Computed values

Crystal & Symmetry & Functional & Result \\
\hline
Cs$_2$LiYbAt$_6$ & Fm$\bar{3}$m & HSE & calculated smallest valence-to-conduction band separation at the same k-point 0.48 eV \\
Gd2TiO5 & P21/c & r²SCAN & m$_h$ at 3° to [001] 4.2 m0; hole effective mass at 3° from the normal to the bc plane 7.9 m0; effective hole mass parallel to b 9.5 m0 \\